Calculated properties

According to DFT (r2SCAN), a neutral vacancy on the zirconium sublattice in zirconium sulfocarbide MAX phase [P6_3/mmc, no. 194] (32-atom cell) has a mean outward shift of the defect site's first shell of neighbours of 0.124 Å and a largest shift of a host atom of 0.124 Å.

At the DFT-PBEsol level, a neutral vacancy on the boron sublattice (site 2 of 2) in Al3B2GaN6 [Cm, no. 8] (36-atom cell) shows a mean outward shift of the defect site's first shell of neighbours of 0.365 Å and a largest shift of a host atom of 0.509 Å.

At the DFT-PBEsol level, a neutral vacancy on the silicon sublattice (site 1 of 2) in silicon(IV) oxide [P2_1, no. 4] (36-atom cell) shows a mean outward shift of the defect site's first shell of neighbours of -0.223 Å and a largest shift of a host atom of 0.901 Å.

At the DFT-PBEsol level, a neutral vacancy on the oxygen sublattice (next to 1 Si and 2 Sn) in O4SiSn [Cmmm, no. 65] (under +1.5% of biaxial strain in the (001) plane ({001} on the underlying tetragonal axes), 24-atom cell) shows a mean outward shift of the defect site's first shell of neighbours of -0.096 Å and a largest shift of a host atom of 0.219 Å.

According to DFT-PBEsol, a neutral vacancy on the barium sublattice in Ba2O6TiZr [Fm-3m, no. 225] (40-atom cell) has a mean outward shift of the defect site's first shell of neighbours of 0.078 Å and a largest shift of a host atom of 0.080 Å.

At the DFT-PBE level, a neutral vacancy on the beryllium sublattice (10-fold site) in Be12Ti [C2/m, no. 12] (26-atom cell) shows a mean outward shift of the defect site's first shell of neighbours of -0.020 Å and a largest shift of a host atom of 0.086 Å.

At the DFT (r2SCAN) level, neutral gallium on the aluminum site (next to 1 As and 3 Sb) in Al2As2GaSb [P3m1, no. 156] (24-atom cell) shows a mean outward shift of the defect site's first shell of neighbours of -0.006 Å and a largest shift of a host atom of 0.022 Å.

At the DFT (LDA) level, a neutral vacancy on the germanium sublattice in GeSi5 [C2/m, no. 12] (36-atom cell) shows a mean outward shift of the defect site's first shell of neighbours of -0.276 Å and a largest shift of a host atom of 0.310 Å.

According to DFT-PBE, a neutral vacancy on the boron sublattice in schiavinatoite (BNbO4) (36-atom cell) has a mean outward shift of the defect site's first shell of neighbours of 0.087 Å and a largest shift of a host atom of 0.087 Å.

At the DFT (r2SCAN) level, a neutral vacancy on the carbon sublattice in rock-salt titanium(IV) carbide (32-atom cell) shows a mean outward shift of the defect site's first shell of neighbours of 0.084 Å and a largest shift of a host atom of 0.084 Å.

According to DFT-PBE, neutral silicon on the germanium site in Co4GeSi3 [R3, no. 146] (32-atom cell) has a mean outward shift of the defect site's first shell of neighbours of -0.027 Å and a largest shift of a host atom of 0.037 Å.

According to DFT-PBE, a neutral Al vacancy in wurtzite AlN [P63mc] (under -1.5% of biaxial strain in the (0001) plane, 36-atom cell) has a mean outward shift of the defect site's first shell of neighbours of 0.178 Å and a largest shift of a host atom of 0.237 Å.

According to DFT-PBE, neutral aluminum on the indium site (site 1 of 2) in AlAs5Ga2In2 [R3m, no. 160] (40-atom cell) has a mean outward shift of the defect site's first shell of neighbours of -0.139 Å and a largest shift of a host atom of 0.178 Å.

At the DFT-PBEsol level, neutral zinc on the beryllium site (site 2 of 2) in Be2Cd3Te6Zn [P1, no. 1] (36-atom cell) shows a mean outward shift of the defect site's first shell of neighbours of 0.152 Å and a largest shift of a host atom of 0.162 Å.

At the DFT-PBEsol level, a neutral vacancy on the oxygen sublattice (site 3 of 6) in AlInO6Zn3 [R3m, no. 160] (33-atom cell) shows a mean outward shift of the defect site's first shell of neighbours of -0.138 Å and a largest shift of a host atom of 0.262 Å.

According to DFT (r2SCAN), a neutral vacancy on the aluminum sublattice in AlIn2P2Sb [P-3m1, no. 164] (24-atom cell) has a mean outward shift of the defect site's first shell of neighbours of 0.126 Å and a largest shift of a host atom of 0.126 Å.

According to DFT-PBEsol, a neutral vacancy on the titanium sublattice (site 1 of 2) in BST 50/50 [P4mm, no. 99] (30-atom cell) has a mean outward shift of the defect site's first shell of neighbours of 0.132 Å and a largest shift of a host atom of 0.292 Å.

At the DFT (r2SCAN) level, neutral iridium on the lanthanum site in IrLaSi3 [I4mm, no. 107] (25-atom cell) shows a mean outward shift of the defect site's first shell of neighbours of -0.025 Å and a largest shift of a host atom of 0.155 Å.

According to DFT-PBEsol, a neutral vacancy on the zirconium sublattice in Ge2O8TiZr [Immm, no. 71] (48-atom cell) has a mean outward shift of the defect site's first shell of neighbours of 0.040 Å and a largest shift of a host atom of 0.230 Å.

At the r2SCAN+D3(BJ) level, a neutral vacancy on the sulfur sublattice (site 4 of 4) in Mo3ReS8 [Pmm2, no. 25] (24-atom cell) shows a mean outward shift of the defect site's first shell of neighbours of 0.055 Å and a largest shift of a host atom of 0.165 Å.

At the DFT-PBE level, a neutral Pb-on-Si antisite (site 4 of 4) in PbSi4C5 [R3m] (30-atom cell) shows a mean outward shift of the defect site's first shell of neighbours of 0.269 Å and a largest shift of a host atom of 0.269 Å.

At the DFT-PBEsol level, a neutral vacancy on the carbon sublattice (site 1 of 2) in C3Hf4N [R-3m, no. 166] (32-atom cell) shows a mean outward shift of the defect site's first shell of neighbours of 0.062 Å and a largest shift of a host atom of 0.073 Å.

At the DFT-PBEsol level, a neutral vacancy on the gallium sublattice (site 2 of 2) in AlGaN2 [P3m1, no. 156] (32-atom cell) shows a mean outward shift of the defect site's first shell of neighbours of 0.177 Å and a largest shift of a host atom of 0.189 Å.

At the DFT (LDA) level, a neutral Sc vacancy (site 2 of 3) in Sc7AlN8 [Cmmm] (32-atom cell) shows a mean outward shift of the defect site's first shell of neighbours of 0.126 Å and a largest shift of a host atom of 0.195 Å.

According to DFT-PBE, a neutral Si vacancy in HfSiO4 [Cmmm] (24-atom cell) has a mean outward shift of the defect site's first shell of neighbours of 0.337 Å and a largest shift of a host atom of 0.521 Å.

According to DFT-PBE, a neutral vacancy on the titanium sublattice in dizinc titanate [P4_122, no. 91] (28-atom cell) has a mean outward shift of the defect site's first shell of neighbours of 0.275 Å and a largest shift of a host atom of 0.410 Å.

According to DFT-PBE, neutral nickel on the tin site in Ni3Sn [P6_3/mmc, no. 194] (24-atom cell) has a mean outward shift of the defect site's first shell of neighbours of -0.071 Å and a largest shift of a host atom of 0.083 Å.

At the DFT (r2SCAN) level, a neutral N vacancy (next to 3 Ga and 1 In) in InGa4N5 [I-4] (30-atom cell) shows a mean outward shift of the defect site's first shell of neighbours of -0.039 Å and a largest shift of a host atom of 0.311 Å.

According to DFT-PBEsol, a neutral Al vacancy in GaAlP2 [P3m1] (36-atom cell) has a mean outward shift of the defect site's first shell of neighbours of -0.146 Å and a largest shift of a host atom of 0.149 Å.

According to rev-vdW-DF2, a neutral vacancy on the molybdenum sublattice (site 4 of 4) in Mo4S5SeTe2 [P3m1, no. 156] (36-atom cell) has a mean outward shift of the defect site's first shell of neighbours of 0.028 Å and a largest shift of a host atom of 0.154 Å.

At the DFT-PBE level, a neutral vacancy on the scandium sublattice in LiNbO3-type FeO3Sc (40-atom cell) shows a mean outward shift of the defect site's first shell of neighbours of 0.144 Å and a largest shift of a host atom of 0.271 Å.

At the DFT-PBE level, a neutral vacancy on the sulfur sublattice (next to 4 Al) in Al4CuInS8 [R3m, no. 160] (28-atom cell) shows a mean outward shift of the defect site's first shell of neighbours of 0.008 Å and a largest shift of a host atom of 0.348 Å.